{"formula": "Sr4LaO(BO3)3", "sg": "Cm", "xc": "r2SCAN", "energy above the ground-state hull [meV atom⁻¹]": 9, "cohesive energy (E_coh) [eV atom⁻¹]": 6.39, "crystallographic density D_x [g/cm³]": 4.31}